1. GaIn2La6 in P-62m: r2SCAN minimum lanthanum–gallium bond distance d_min 3.18 Å, minimum lanthanum–indium bond distance d_min 3.28 Å
2. GaHg2KBr4 in Fddd: r²SCAN+rVV10 minimum gallium–bromine bond distance d_min 2.33 Å, minimum potassium–bromine bond distance d_min 3.23 Å, shortest Hg–Hg distance 3.89 Å
3. C16H13Br2ClN2O3 in P21: r²SCAN+rVV10 minimum carbon–bromine bond distance d_min 1.90 Å
4. Mo4Ti2Si5 in Ibam: r2SCAN shortest Si–Si distance 2.42 Å, minimum molybdenum–silicon bond distance d_min 2.43 Å, shortest Mo–Mo distance 2.52 Å, minimum titanium–silicon bond distance d_min 2.67 Å
5. MoTa2Te2S4 in P3m1: r²SCAN+rVV10 minimum tantalum–sulfur bond distance d_min 2.48 Å, minimum molybdenum–tellurium bond distance d_min 2.70 Å
6. HgPrRbTe3 in Cmcm: r²SCAN+rVV10 minimum mercury–tellurium bond distance d_min 2.80 Å, minimum praseodymium–tellurium bond distance d_min 3.21 Å, minimum rubidium–tellurium bond distance d_min 3.65 Å
7. C7H10ClN3O3S in P-1: r²SCAN+rVV10 minimum hydrogen–nitrogen bond distance d_min 1.01 Å, minimum carbon–hydrogen bond distance d_min 1.08 Å, minimum carbon–nitrogen bond distance d_min 1.33 Å, shortest C–C distance 1.39 Å, minimum oxygen–sulfur bond distance d_min 1.46 Å, minimum carbon–chlorine bond distance d_min 1.73 Å
8. Ag5Au5In in P-1: r2SCAN minimum silver–indium bond distance d_min 2.75 Å, minimum gold–indium bond distance d_min 2.75 Å, shortest Ag–Ag distance 2.76 Å, shortest Au–Au distance 2.76 Å
9. PuNa2RbI6 in R3: r²SCAN+U minimum plutonium–iodine bond distance d_min 3.12 Å, minimum sodium–iodine bond distance d_min 3.18 Å, minimum rubidium–iodine bond distance d_min 3.56 Å
10. CsCl-type HgCa: r2SCAN minimum calcium–mercury bond distance d_min 3.25 Å
11. Zr2Sc3Sb3 in P63/mcm: r2SCAN minimum scandium–antimony bond distance d_min 2.87 Å, shortest Zr–Zr distance 2.92 Å
12. LaGaTiO5 in C2/c: r2SCAN minimum gallium–oxygen bond distance d_min 1.83 Å, minimum titanium–oxygen bond distance d_min 1.90 Å, minimum lanthanum–oxygen bond distance d_min 2.41 Å
13. Ni5Mg2GeB2 in P4/mbm: r2SCAN minimum nickel–boron bond distance d_min 2.05 Å, minimum nickel–germanium bond distance d_min 2.48 Å, minimum magnesium–boron bond distance d_min 2.49 Å
14. Sr9In3O2 in P-3m1: r2SCAN minimum strontium–oxygen bond distance d_min 2.52 Å, minimum strontium–indium bond distance d_min 3.71 Å
15. CuPt9Hf2 in P4/mmm: r2SCAN minimum platinum–copper bond distance d_min 2.75 Å, shortest Pt–Pt distance 2.75 Å, minimum hafnium–platinum bond distance d_min 2.77 Å
16. AuRh2La2Si3 in Amm2: r2SCAN minimum rhodium–silicon bond distance d_min 2.42 Å, shortest Si–Si distance 2.47 Å, minimum gold–silicon bond distance d_min 2.51 Å, minimum lanthanum–silicon bond distance d_min 3.19 Å, minimum lanthanum–gold bond distance d_min 3.21 Å
17. C18H22N2O6 in C2: r²SCAN+rVV10 minimum carbon–hydrogen bond distance d_min 1.08 Å, minimum carbon–oxygen bond distance d_min 1.21 Å, minimum carbon–nitrogen bond distance d_min 1.34 Å
18. GaIrMnNb in F-43m: r2SCAN minimum manganese–gallium bond distance d_min 2.69 Å, minimum niobium–iridium bond distance d_min 2.69 Å, minimum niobium–manganese bond distance d_min 2.69 Å
19. Ru2YSrSi2 in P4mm: r2SCAN minimum ruthenium–silicon bond distance d_min 2.41 Å, minimum yttrium–ruthenium bond distance d_min 2.90 Å, minimum strontium–ruthenium bond distance d_min 3.26 Å
20. TbRbCs2Cl6 in P21/c: r²SCAN+rVV10 minimum terbium–chlorine bond distance d_min 2.64 Å, minimum rubidium–chlorine bond distance d_min 3.13 Å, minimum cesium–chlorine bond distance d_min 3.45 Å
21. Ni2Zr3Hf in Fmm2: r2SCAN shortest Ni–Ni distance 2.61 Å, minimum hafnium–nickel bond distance d_min 2.70 Å, minimum zirconium–nickel bond distance d_min 2.71 Å
22. Mg3Sb in Pm-3m: r2SCAN shortest Mg–Mg distance 3.16 Å, minimum magnesium–antimony bond distance d_min 3.16 Å
23. W2NbTe2Se4 in P3m1: r²SCAN+rVV10 minimum tungsten–selenium bond distance d_min 2.55 Å, minimum niobium–tellurium bond distance d_min 2.78 Å
24. PuAuTlSe3 in Cmcm: r²SCAN+rVV10 minimum gold–selenium bond distance d_min 2.53 Å, minimum plutonium–selenium bond distance d_min 2.84 Å, minimum thallium–selenium bond distance d_min 3.32 Å